DFT results

r2SCAN meta-GGA gives a pair made of a germanium-site vacancy and carbon replacing silicon in zinc-blende SiGe [F$\bar{4}$3m] (ordered alloy phase) (remark: C_Si–v_Ge(+1) can rearrange into a lower defect; C_Si–v_Ge(0) can rearrange into a lower defect; at or just beyond a band edge in HSE06) a donor level (+/0) above E$_v$ of -0.05 eV.
HSE06 hybrid DFT gives the (10$\bar{1}$1) face of Ba$_6$SrZr(BO$_3$)$_6$ [R$\bar{3}$] (BO termination above SrO$_2$, from the bulk band edges) an ionization potential of 6.98 eV.